Relaxed structures from a DFT study of Pd on Ge's site at the 90° Shockley partial in Ge (Fd-3m)

They can include metastable forms and reference structures, such as a clean host or a free molecule. Learned potentials proposed many of the starting structures, and made any amorphous part.

The defect in the dipole's cell (Ge575Pd), relaxed in r2SCAN:
576
Lattice="19.6782 -19.7375 0.0104 21.9969 19.7375 -0.0297 0 0 16.0607" pbc="T T T"
Ge 20.5 -16.859 0.026
Ge 22.781 -16.021 0.021
Ge 15.711 -13.593 0.023
Ge 22.69 -13.564 0.014
Ge 18.036 -12.758 0.021
Ge 24.969 -12.697 0.008
Ge 11.008 -10.303 0.021
Ge 18.011 -10.283 0.013
Ge 24.941 -10.256 0.003
Ge 20.335 -9.459 0.009
Ge 20.37 -6.993 0.007
Ge 15.731 -6.16 0.004
Ge 22.696 -6.166 0
Ge 29.564 -6.206 0.001
Ge 8.613 -6.146 0.013
Ge 29.586 -3.77 -0.006
Ge 8.529 -3.669 0.003
Ge 15.835 -3.689 0.003
Ge 22.806 -3.702 -0.002
Ge 36.269 -3.698 0.035
Ge 3.827 -2.878 0.029
Ge 18.208 -2.878 0
Ge 38.216 -0.45 0.039
Ge 18.527 -0.424 0.007
Ge 1.123 0.413 0.047
Ge 35.465 2.786 0.032
Ge 7.674 2.919 -0.002
Ge 21.155 2.874 -0.003
Ge 14.359 3.023 0.016
Ge 30.634 3.572 0.027
Ge 23.504 3.702 -0.006
Ge 37.795 3.663 0.012
Ge 16.662 3.77 0.001
Ge 30.653 6.077 0.01
Ge 16.721 6.208 0.004
Ge 23.611 6.164 -0.004
Ge 33 6.926 -0.001
Ge 19.025 7.016 -0.003
Ge 25.953 6.973 -0.003
Ge 25.983 9.443 -0.002
Ge 19.045 9.467 0.002
Ge 14.456 10.269 0.022
Ge 21.351 10.286 -0.005
Ge 28.317 10.258 0.01
Ge 21.313 12.743 -0.003
Ge 28.29 12.737 0
Ge 16.693 13.571 0.016
Ge 23.619 13.564 -0.005
Ge 23.52 16.024 -0.001
Ge 18.879 16.837 0.011
Ge 31.879 -2.994 0.089
Ge 3.491 -0.415 0.09
Ge 7.951 0.45 0.077
Ge 14.423 12.708 0.054
Ge 13.927 0.645 0.274
Ge 32.571 -0.688 0.46
Ge 11.606 0.652 1.307
Ge 11.043 3.005 1.842
Ge 12.198 -6.085 1.946
Ge 12.234 -3.578 1.878
Ge 28.902 -0.466 1.927
Pd 34.559 -0.455 1.89
Ge 24.357 0.405 1.924
Ge 8.721 7.076 1.937
Ge 17.037 -16.869 2.038
Ge 19.333 -16.023 2.034
Ge 19.227 -13.565 2.025
Ge 26.127 -13.521 2
Ge 14.502 -12.8 2.031
Ge 21.532 -12.736 2.019
Ge 14.503 -10.302 2.016
Ge 21.499 -10.277 2.013
Ge 28.383 -10.236 1.979
Ge 16.84 -9.466 2.023
Ge 30.7 -9.472 1.998
Ge 9.839 -9.441 2.029
Ge 23.803 -9.44 2.011
Ge 16.876 -6.984 2.023
Ge 23.833 -6.987 2.007
Ge 30.693 -7.045 2.001
Ge 9.844 -6.93 2.016
Ge 19.22 -6.17 2.016
Ge 26.145 -6.169 1.996
Ge 5.032 -3.689 2.041
Ge 19.33 -3.701 2.018
Ge 26.242 -3.714 1.994
Ge 21.679 -2.873 2.003
Ge 28.561 -2.919 2.022
Ge 7.355 -2.827 2.048
Ge 14.678 -2.816 1.987
Ge 21.979 -0.417 1.983
Ge 17.494 0.426 2.035
Ge 39.353 0.403 2.019
Ge 4.265 2.888 2.021
Ge 17.72 2.885 2.012
Ge 24.666 2.859 1.986
Ge 34.182 3.531 2.039
Ge 27.062 3.641 1.977
Ge 20.041 3.711 2.006
Ge 6.511 3.772 1.983
Ge 13.273 3.902 1.996
Ge 27.132 6.124 1.99
Ge 34.162 6.052 2.01
Ge 20.145 6.17 2.004
Ge 13.299 6.309 2.008
Ge 29.495 6.915 2.033
Ge 15.608 7.042 2.011
Ge 22.467 6.997 2.001
Ge 29.508 9.421 2.014
Ge 15.609 9.472 2.022
Ge 22.499 9.459 2.004
Ge 17.899 10.295 2.007
Ge 24.821 10.28 2.003
Ge 17.859 12.747 2.009
Ge 24.794 12.747 2.006
Ge 20.153 13.56 2.008
Ge 27.115 13.58 2.007
Ge 20.047 16.008 2.012
Ge 22.328 16.846 2.004
Ge 22.008 19.306 2.01
Ge 32.984 -6.222 2.093
Ge 32.934 -3.77 2.14
Ge 35.177 -2.821 2.067
Ge 15.179 -0.383 2.084
Ge 4.667 0.435 2.096
Ge 31.745 2.737 2.092
Ge 7.083 -0.355 2.201
Ge 31.265 0.289 2.352
Ge 11.742 -0.355 3.611
Ge 35.881 0.227 3.823
Ge 11.13 -2.765 3.912
Ge 27.717 0.374 3.894
Ge 9.887 3.857 3.863
Ge 9.873 6.281 3.921
Ge 20.509 -16.855 4.041
Ge 22.789 -16.012 4.038
Ge 15.721 -13.603 4.031
Ge 22.688 -13.561 4.027
Ge 18.042 -12.762 4.031
Ge 24.976 -12.729 4.017
Ge 11.005 -10.305 4.034
Ge 18.018 -10.291 4.025
Ge 24.937 -10.285 4.013
Ge 20.339 -9.464 4.021
Ge 27.23 -9.466 3.995
Ge 13.334 -9.433 4.014
Ge 20.375 -6.999 4.018
Ge 27.231 -7.04 4.003
Ge 13.351 -6.926 3.989
Ge 29.541 -6.309 4.008
Ge 22.696 -6.166 4.013
Ge 8.682 -6.057 4.034
Ge 15.713 -6.132 4.028
Ge 29.559 -3.907 4.02
Ge 22.804 -3.707 4.006
Ge 36.319 -3.727 4.036
Ge 15.789 -3.648 4.034
Ge 8.67 -3.534 4.028
Ge 3.799 -2.886 4.039
Ge 18.184 -2.862 4.026
Ge 25.129 -2.884 3.996
Ge 3.471 -0.422 4.044
Ge 25.387 -0.429 3.96
Ge 38.262 -0.44 4.03
Ge 1.141 0.42 4.026
Ge 20.878 0.419 4.023
Ge 35.502 2.729 3.998
Ge 28.179 2.809 4.018
Ge 14.294 2.912 3.98
Ge 21.168 2.875 4.008
Ge 7.621 3.019 4.018
Ge 16.607 3.716 4.015
Ge 23.518 3.699 3.993
Ge 37.803 3.657 4.006
Ge 16.698 6.172 4.017
Ge 23.623 6.167 4.001
Ge 32.997 6.923 4.019
Ge 19.007 6.992 4.009
Ge 25.969 6.978 3.995
Ge 12.161 7.079 4.012
Ge 19.035 9.447 4.01
Ge 12.153 9.5 4.017
Ge 26.002 9.458 4.003
Ge 14.465 10.262 4.033
Ge 21.341 10.273 4.013
Ge 28.341 10.293 4.012
Ge 21.305 12.729 4.015
Ge 28.337 12.79 4.008
Ge 16.715 13.552 4.019
Ge 23.608 13.555 4.011
Ge 23.502 16.012 4.011
Ge 18.914 16.841 4.03
Ge 18.504 -0.408 4.081
Ge 14.037 0.448 4.063
Ge 30.625 3.554 4.121
Ge 30.648 6.065 4.071
Ge 14.446 12.692 4.064
Ge 31.785 -3.015 4.183
Ge 8.049 0.63 4.304
Ge 31.277 -0.66 4.699
Ge 10.358 0.641 5.345
Ge 28.944 -0.633 5.729
Ge 10.922 2.983 5.872
Ge 19.326 -16.027 6.049
Ge 19.226 -13.567 6.042
Ge 26.122 -13.51 6.04
Ge 14.552 -12.749 6.034
Ge 21.53 -12.741 6.037
Ge 14.526 -10.268 6.018
Ge 21.493 -10.284 6.032
Ge 28.384 -10.256 5.998
Ge 16.858 -9.45 6.029
Ge 23.796 -9.455 6.021
Ge 30.685 -9.457 6.034
Ge 9.835 -9.444 6.04
Ge 16.89 -6.979 6.023
Ge 23.818 -7.007 6.021
Ge 30.682 -7.036 6.039
Ge 9.842 -6.938 6.039
Ge 19.232 -6.167 6.023
Ge 26.123 -6.2 6.011
Ge 12.191 -6.092 6.013
Ge 26.184 -3.762 6.012
Ge 5.015 -3.71 6.035
Ge 19.343 -3.704 6.02
Ge 12.22 -3.588 5.987
Ge 28.486 -3.009 5.996
Ge 21.691 -2.871 6.014
Ge 35.187 -2.909 6.049
Ge 7.317 -2.823 6.025
Ge 21.995 -0.418 6.019
Ge 34.965 -0.435 5.968
Ge 24.335 0.422 5.987
Ge 39.411 0.414 6.011
Ge 4.269 2.899 6.035
Ge 17.707 2.877 6.024
Ge 24.641 2.875 6.01
Ge 34.325 3.641 6.019
Ge 13.232 3.746 5.996
Ge 20.038 3.702 6.013
Ge 27.015 3.683 6.002
Ge 6.519 3.793 6.046
Ge 34.234 6.124 6.013
Ge 13.267 6.193 6.003
Ge 20.143 6.166 6.016
Ge 27.111 6.153 6.013
Ge 8.731 7.048 5.956
Ge 15.573 6.998 6.023
Ge 22.469 6.985 6.011
Ge 29.467 6.956 6.042
Ge 15.592 9.441 6.038
Ge 22.499 9.447 6.016
Ge 29.497 9.446 6.027
Ge 17.892 10.262 6.016
Ge 24.821 10.265 6.014
Ge 17.867 12.71 6.017
Ge 24.789 12.732 6.015
Ge 20.155 13.552 6.027
Ge 27.107 13.561 6.015
Ge 20.068 16.005 6.031
Ge 22.347 16.849 6.027
Ge 22.075 19.318 6.024
Ge 17.028 -16.867 6.052
Ge 32.981 -6.259 6.083
Ge 32.969 -3.837 6.132
Ge 14.633 -2.814 6.067
Ge 6.803 -0.384 6.132
Ge 4.499 0.431 6.077
Ge 17.323 0.431 6.091
Ge 31.997 2.789 6.122
Ge 14.897 -0.345 6.202
Ge 32.665 0.383 6.4
Ge 10.225 -0.389 7.625
Ge 27.936 0.347 7.82
Ge 10.85 -2.803 7.92
Ge 25.515 -0.431 7.94
Ge 9.888 3.841 7.913
Ge 22.696 -13.558 8.045
Ge 24.974 -12.692 8.039
Ge 11.008 -10.303 8.046
Ge 18.021 -10.27 8.043
Ge 24.947 -10.25 8.033
Ge 13.344 -9.458 8.027
Ge 20.343 -9.45 8.039
Ge 27.248 -9.432 8.005
Ge 13.377 -6.968 8.003
Ge 20.373 -6.987 8.037
Ge 27.268 -6.992 8.019
Ge 15.731 -6.16 8.033
Ge 22.697 -6.162 8.03
Ge 29.574 -6.19 8.039
Ge 8.611 -6.144 8.044
Ge 36.327 -3.797 8.026
Ge 8.527 -3.668 8.035
Ge 15.834 -3.689 8.032
Ge 22.802 -3.7 8.028
Ge 29.61 -3.745 8.041
Ge 18.207 -2.877 8.028
Ge 25.133 -2.875 8.015
Ge 18.527 -0.423 8.033
Ge 38.358 -0.437 8.025
Ge 20.863 0.422 8.008
Ge 36.057 0.38 7.962
Ge 28.208 2.812 7.972
Ge 35.529 2.815 8.043
Ge 7.67 2.917 8.03
Ge 21.154 2.877 8.025
Ge 14.359 3.022 8.045
Ge 30.622 3.58 8.048
Ge 23.502 3.702 8.019
Ge 37.83 3.705 8.038
Ge 16.662 3.768 8.029
Ge 30.649 6.084 8.034
Ge 16.721 6.206 8.031
Ge 23.609 6.164 8.025
Ge 9.863 6.263 7.965
Ge 32.999 6.926 8.017
Ge 12.162 7.037 8.006
Ge 19.025 7.015 8.024
Ge 25.951 6.973 8.024
Ge 25.981 9.443 8.028
Ge 12.158 9.457 8.012
Ge 19.045 9.465 8.03
Ge 14.457 10.255 8.049
Ge 21.353 10.28 8.027
Ge 28.314 10.26 8.037
Ge 21.319 12.735 8.032
Ge 28.288 12.738 8.029
Ge 16.722 13.509 8.023
Ge 23.622 13.562 8.028
Ge 23.528 16.021 8.032
Ge 18.9 16.831 8.032
Ge 20.509 -16.855 8.06
Ge 22.788 -16.016 8.053
Ge 15.736 -13.567 8.05
Ge 18.054 -12.737 8.05
Ge 3.832 -2.879 8.063
Ge 3.511 -0.414 8.132
Ge 1.157 0.419 8.094
Ge 7.944 0.448 8.11
Ge 14.435 12.686 8.08
Ge 31.922 -2.987 8.165
Ge 13.927 0.643 8.304
Ge 32.491 -0.644 8.672
Ge 11.606 0.649 9.336
Ge 34.785 -0.634 9.757
Ge 12.234 -3.578 9.908
Ge 11.043 3.001 9.872
Ge 26.122 -13.528 10.031
Ge 21.536 -12.732 10.05
Ge 14.501 -10.301 10.045
Ge 21.501 -10.274 10.043
Ge 28.374 -10.25 10.009
Ge 30.688 -9.496 10.027
Ge 23.804 -9.439 10.041
Ge 30.681 -7.078 10.029
Ge 23.831 -6.987 10.037
Ge 9.844 -6.93 10.045
Ge 19.219 -6.169 10.046
Ge 26.141 -6.169 10.026
Ge 12.198 -6.085 9.976
Ge 19.325 -3.701 10.048
Ge 26.233 -3.715 10.024
Ge 35.219 -3.019 10.047
Ge 21.673 -2.872 10.032
Ge 14.679 -2.815 10.018
Ge 21.967 -0.417 10.012
Ge 28.789 -0.447 9.952
Ge 24.338 0.409 9.953
Ge 39.382 0.419 10.05
Ge 17.72 2.886 10.043
Ge 24.657 2.862 10.015
Ge 34.169 3.53 10.03
Ge 27.05 3.646 10.005
Ge 20.041 3.713 10.037
Ge 6.507 3.767 10.016
Ge 13.273 3.898 10.026
Ge 27.127 6.128 10.02
Ge 34.157 6.051 10.025
Ge 20.143 6.174 10.037
Ge 13.299 6.303 10.038
Ge 15.609 7.034 10.04
Ge 22.467 6.995 10.034
Ge 8.714 7.066 9.967
Ge 29.506 9.427 10.041
Ge 22.498 9.456 10.039
Ge 17.903 10.284 10.041
Ge 24.82 10.279 10.036
Ge 17.866 12.727 10.045
Ge 24.793 12.746 10.04
Ge 20.153 13.555 10.039
Ge 27.115 13.578 10.04
Ge 20.052 16.005 10.038
Ge 22.331 16.845 10.036
Ge 17.047 -16.856 10.066
Ge 19.34 -16.016 10.066
Ge 19.234 -13.558 10.055
Ge 14.503 -12.798 10.054
Ge 16.839 -9.465 10.053
Ge 9.839 -9.442 10.056
Ge 16.874 -6.984 10.053
Ge 32.969 -6.285 10.122
Ge 5.032 -3.69 10.077
Ge 28.544 -2.911 10.054
Ge 7.354 -2.828 10.083
Ge 15.182 -0.383 10.114
Ge 4.665 0.433 10.143
Ge 17.497 0.427 10.065
Ge 31.705 2.761 10.123
Ge 4.262 2.885 10.056
Ge 29.488 6.924 10.056
Ge 15.612 9.46 10.05
Ge 22.025 19.308 10.052
Ge 32.955 -3.864 10.171
Ge 7.081 -0.357 10.24
Ge 31.081 0.351 10.376
Ge 11.743 -0.356 11.641
Ge 35.769 0.359 11.835
Ge 11.132 -2.765 11.944
Ge 27.659 0.381 11.943
Ge 9.887 3.853 11.894
Ge 24.973 -12.731 12.049
Ge 24.934 -10.288 12.044
Ge 27.227 -9.469 12.024
Ge 13.334 -9.433 12.044
Ge 20.374 -6.999 12.048
Ge 27.228 -7.043 12.032
Ge 13.351 -6.927 12.02
Ge 29.537 -6.313 12.031
Ge 22.693 -6.166 12.043
Ge 29.562 -3.909 12.036
Ge 22.796 -3.708 12.035
Ge 25.117 -2.884 12.024
Ge 25.347 -0.427 12
Ge 38.169 -0.439 11.984
Ge 35.484 2.823 12.01
Ge 14.295 2.911 12.012
Ge 21.167 2.876 12.041
Ge 7.622 3.015 12.049
Ge 16.608 3.716 12.047
Ge 23.517 3.698 12.028
Ge 37.805 3.683 12.03
Ge 16.698 6.171 12.05
Ge 23.623 6.166 12.035
Ge 9.872 6.276 11.951
Ge 32.995 6.919 12.044
Ge 19.005 6.996 12.047
Ge 25.969 6.978 12.029
Ge 12.159 7.071 12.042
Ge 12.151 9.489 12.046
Ge 26.002 9.458 12.036
Ge 21.338 10.274 12.047
Ge 28.342 10.291 12.044
Ge 28.338 12.789 12.04
Ge 23.604 13.556 12.046
Ge 23.496 16.014 12.047
Ge 18.893 16.847 12.04
Ge 20.504 -16.855 12.077
Ge 22.785 -16.014 12.072
Ge 15.724 -13.586 12.058
Ge 22.685 -13.563 12.059
Ge 18.044 -12.753 12.059
Ge 11.006 -10.308 12.061
Ge 18.019 -10.286 12.055
Ge 20.34 -9.462 12.051
Ge 8.683 -6.059 12.065
Ge 15.713 -6.132 12.059
Ge 36.323 -3.766 12.086
Ge 15.789 -3.648 12.066
Ge 8.671 -3.536 12.06
Ge 3.795 -2.887 12.075
Ge 18.184 -2.862 12.058
Ge 3.458 -0.425 12.092
Ge 18.505 -0.407 12.114
Ge 1.118 0.418 12.081
Ge 14.038 0.448 12.094
Ge 20.879 0.42 12.06
Ge 28.157 2.813 12.05
Ge 30.594 3.587 12.147
Ge 30.637 6.086 12.097
Ge 19.03 9.453 12.052
Ge 14.466 10.241 12.064
Ge 14.45 12.659 12.093
Ge 21.301 12.731 12.05
Ge 16.715 13.53 12.06
Ge 31.795 -3.022 12.183
Ge 8.053 0.628 12.338
Ge 31.213 -0.667 12.649
Ge 10.363 0.641 13.377
Ge 28.92 -0.654 13.741
Ge 34.861 -0.428 13.932
Ge 10.924 2.984 13.903
Ge 28.381 -10.261 14.026
Ge 26.116 -6.208 14.04
Ge 12.192 -6.093 14.044
Ge 26.171 -3.771 14.035
Ge 12.222 -3.588 14.019
Ge 28.471 -3.028 14.012
Ge 21.69 -2.872 14.047
Ge 24.333 0.421 14.039
Ge 39.264 0.397 14.039
Ge 24.64 2.874 14.047
Ge 13.234 3.747 14.028
Ge 20.038 3.702 14.047
Ge 27.013 3.681 14.045
Ge 13.267 6.194 14.035
Ge 20.143 6.166 14.049
Ge 27.113 6.152 14.048
Ge 8.73 7.045 13.985
Ge 22.469 6.985 14.044
Ge 22.499 9.448 14.048
Ge 24.822 10.265 14.046
Ge 24.789 12.733 14.046
Ge 27.108 13.559 14.047
Ge 16.998 -16.872 14.081
Ge 19.307 -16.039 14.081
Ge 19.213 -13.577 14.073
Ge 26.12 -13.512 14.071
Ge 14.547 -12.751 14.065
Ge 21.52 -12.749 14.068
Ge 14.524 -10.269 14.051
Ge 21.486 -10.291 14.062
Ge 16.857 -9.452 14.06
Ge 23.79 -9.462 14.052
Ge 30.681 -9.463 14.06
Ge 9.838 -9.448 14.071
Ge 16.889 -6.98 14.055
Ge 23.811 -7.013 14.051
Ge 30.675 -7.045 14.062
Ge 9.844 -6.941 14.069
Ge 32.976 -6.276 14.098
Ge 19.231 -6.168 14.054
Ge 32.948 -3.861 14.143
Ge 5.015 -3.712 14.067
Ge 19.343 -3.705 14.052
Ge 35.149 -2.895 14.057
Ge 7.317 -2.824 14.056
Ge 14.634 -2.814 14.099
Ge 21.994 -0.419 14.061
Ge 4.501 0.431 14.11
Ge 17.324 0.432 14.124
Ge 31.968 2.816 14.12
Ge 4.268 2.898 14.067
Ge 17.707 2.877 14.057
Ge 34.299 3.654 14.056
Ge 6.519 3.792 14.077
Ge 34.226 6.134 14.051
Ge 15.574 6.998 14.059
Ge 29.467 6.958 14.081
Ge 15.591 9.44 14.075
Ge 29.498 9.447 14.061
Ge 17.885 10.276 14.064
Ge 17.851 12.731 14.073
Ge 20.14 13.564 14.056
Ge 20.043 16.021 14.059
Ge 22.327 16.854 14.059
Ge 21.986 19.315 14.057
Ge 6.804 -0.385 14.165
Ge 14.897 -0.345 14.233
Ge 32.565 0.406 14.317
Ge 10.23 -0.389 15.655
Ge 27.985 0.331 15.865
Ge 9.89 3.845 15.943
Ge 27.242 -9.44 16.034
Ge 13.377 -6.969 16.035
Ge 27.26 -7.004 16.047
Ge 25.14 -2.878 16.045
Ge 10.852 -2.803 15.95
Ge 25.546 -0.435 15.98
Ge 35.837 0.296 16.038
Ge 20.862 0.42 16.045
Ge 28.221 2.803 16.006
Ge 9.865 6.268 15.995
Ge 12.164 7.044 16.038
Ge 12.158 9.467 16.043
Ge 13.344 -9.459 16.061
